DFT results

r²SCAN+rVV10 predicts that Li2LaPuSe4 in P2/m, no. 10 has an electron band mass of 14.00 m_e.
r²SCAN+rVV10 gives K2SiSeS2 in C2/m an electron band mass of 0.88 m_e.